First-principles data

We ran PBEsol on rescaled r2SCAN geometries on C trapped at a vacancy in W (tungsten) (Im$\bar{3}$m, cubic) (C in 5-fold W coordination) (remark: not checked against measurements) and found that its interstitial C–vacancy binding energy without zero-point correction (positive = attractive) is 2.17 eV and its energy released when the vacancy captures an interstitial C atom (positive if exothermic, with r²SCAN zero-point correction) is 2.20 eV. When monoclinic (P21/c) HfO2 with N on 3.12% of the anion sites and compensating vacancies on 1.56% of the O sites (stress-free, Hf32O61N2 cell) is calculated with LDA, the ε$_{r}$^S (static, mean) is 17.4, the minimum principal static dielectric constant (clamped, constant strain) is 14.7, the middle principal static relative permittivity at fixed strain is 18.2 and the largest principal static dielectric constant at fixed strain is 19.4. When Ta6 cluster on Cu(111) (minimum-energy piled-up or vertical arrangement) is calculated with r2SCAN+rVV10, the shortest Ta-Ta internuclear distance in the cluster is 2.62 Å, the shortest distance to a surface Cu atom is 2.48 Å, the total Bader charge of the cluster is 2.03 e, the net spin magnetization of the cluster by Hirshfeld partitioning is 0.0 Bohr magnetons and the adhesion energy from a single-point free-cluster reference at the supported geometry (positive if bound) is 15.05 eV. We ran DD-r2SCAN + one-dimensional multiphonon theory with HSE06 coupling on oxygen at the nitrogen position in β-silicon nitride (N site surrounded by 3 Si atoms averaging 1.73 Å away, m$_{tot}$(q = 0) = 1 μB, m$_{tot}$(q = -1) = 0 μB) (remark: one charge is never the lowest (negative U); such values missed their lab check badly, and real capture can be far faster) and found that its σ$_{n}$ (direct multiphonon, 300 K, q = 0) is 1.9e-18 cm². We ran ωB97X-D3(BJ) on the gas-phase abstraction GaF3 + CH3 → GaF2 + CH3F and found that its ΔS$_{rxn}$ at 298 K and 1 bar is 13.8 J/(mol K) and its zero-point energy correction to the reaction enthalpy is 18.2 kJ/mol. We ran r2SCAN on HSE06 geometries on a vacancy–tin defect pair ($\mathrm{Vac_{O}}$–$\mathrm{Sn_{Si}}$) in low quartz (silica) (q = -1, S = 1/2, approximately C1 symmetry) and found that its sum of O atomic spin populations is 0.32 electrons, its sum of Si atomic spin populations is 0.34 electrons and its sum of Sn atomic spin populations is 0.34 electrons. We ran DD-RSH-CAM on chromium at the lanthanum position in hexagonal lanthanum oxide (remark: this method missed its lab check) and found that its most positive thermodynamically stable charge state is 3 e and its q$_{min}$ (lowest stable charge state) is -3 e. When polar orthorhombic (Pca21) HfO2 with Si on 6.25% of the cation sites ((111) film at +2% biaxial strain, one quasi-random Hf30Si2O64 cell, uniform polarization reversal through the tetragonal structure) is calculated with PBEsol (remark: the same calculation in r2SCAN+rVV10 missed its lab check; the polar phase is strongly distorted; the tetragonal structure is distorted; real films switch at far lower fields), the forward intrinsic coercive field (maximum-slope estimate from the switching path) is 35.2 MV/cm and the theoretical intrinsic coercivity from the steepest slope of the polarization-reversal path, backward is 10.4 MV/cm. When gaseous AlOCl2 (name: dichlorooxoaluminium) is calculated with ωB97M-V without VV10//ωB97X-D3(BJ) (remark: not checked against measurements), the average static electronic dipole polarizability is 7.82 Å³. When the reaction Ga(CH3)3(g) → Ga(CH3)2* + CH3* (dissociative adsorption; Ga(CH3)2 goes to the N atom and CH3 to the Ga atom) at two bonded surface atoms (bare Ga and bare N) on clean GaN(10-10), with one In atom in the nearest like top site that isn't bonded to the site (1.32 nm² cell) is calculated with transition-state theory on rev-vdW-DF2//r2SCAN+rVV10 (remark: r2SCAN+rVV10 missed its lab check on barriers), the log10 of the rate in s⁻¹ per unoccupied site for gas-phase reactant at 1 Torr crossing the barrier at 1100 °C is 4.0. When the gas-phase reaction ReCp(CO)2(PMe3) → ReCp(CO)(PMe3) + CO is calculated with ωB97M-V//PBE0-D3(BJ) (remark: not checked against measurements; a ground state's spin is unsure), the DH_298 (bond dissociation enthalpy) is 297.7 kJ/mol, the Gibbs free energy of reaction at 298 K and 1 bar is 248 kJ/mol, the Gibbs free energy of reaction at 500 K and 1 bar is 213 kJ/mol and the Gibbs free energy of reaction at 700 K and 1 bar is 179 kJ/mol. When the gas-phase reaction [AgMe]2 → 2 AgMe is calculated with a collision-limit estimate on ωB97M-V//PBE0-D3(BJ) (remark: not checked against measurements), the upper bound on log10(k∞/s⁻¹) at 200 °C is 6.9, the upper bound on log10(k∞/s⁻¹) at 300 °C is 8.5 and the upper bound on log10(k∞/s⁻¹) at 400 °C is 9.5. When the reaction Ir(acac)* + H* → Ir* + Hacac* on Ir(211) (Hacac: acetylacetone (enol), acac: acetylacetonate) is calculated with RPBE//rev-vdW-DF2 (remark: this method puts whole depositions too far uphill), the surface reaction energy ΔE, each adsorbate in its own cell is 0.46 eV. We ran scalar-relativistic r2SCAN on an isolated pair of neutral Ru and Re atoms (lowest electronic state found, positive if the Re end is positive) and found that its electric dipole moment at an internuclear distance of 0.8 Å is 0.20 D, its electric dipole moment at an internuclear distance of 0.9 Å is 0.07 D, its electric dipole moment at an internuclear distance of 1 Å is -0.12 D, its electric dipole moment at an internuclear distance of 1.1 Å is -0.22 D, its electric dipole moment at an internuclear distance of 1.2 Å is -0.35 D and its electric dipole moment at an internuclear distance of 1.3 Å is -0.29 D. We ran harmonic transition-state theory on rev-vdW-DF2 on CHCC(ads) → CCC(ads) + H(ads) on Si-terminated TaSi$_{2}$(10$\bar{1}$2) (remark: this method missed its lab check on barriers; the surface itself rearranges) and found that its log10 of the forward rate constant in s⁻¹ at 200 °C is 1.2, its log10 of the forward rate constant in s⁻¹ at 300 °C is 3.3, its log10 of the forward rate constant in s⁻¹ at 400 °C is 4.7 and its log10 of the reverse rate coefficient in s⁻¹ per surface site at 300 °C, for unit coverages of the reacting species is 5.3. When an O atom (bonded to 2 In and 2 Zn; 3.80 Å from the defect) at interstitial H (charge -1; as a hydroxyl; nearest metals Zn at 2.5 Å, Zn at 2.6 Å, Zn at 2.6 Å, In at 2.9 Å and In at 2.9 Å) in amorphous indium gallium zinc oxide with an atomic ratio of In:Ga:Zn = 5:1:3 is calculated with r2SCAN (remark: such values missed their lab check; a learned potential made the glass; metals trap two of the electrons, and in HSE06 such forms are almost never as stable as charge +1; includes a lasting rearrangement of the glass), the C_Q (e²qQ/h) of ¹⁷O is 3.00 MHz and the electric field gradient asymmetry parameter is 0.79.